Calculated properties

r²SCAN on HSE06 geometries run on monoclinic hafnia in No. 14, calcium replacing hafnium neighboring carbon replacing oxygen, charge -1, spin 1/2, on the O site with 3 Hf at a mean 2.08 Å, about C1 symmetry, nucleus: Hf with 6 O at 2.03 to 2.28 Å and 1 C at 2.22 Å, 2.22 Å from the atom with the most spin finished: integrated spin magnetization in the atom's Voronoi volume = 0.012 electrons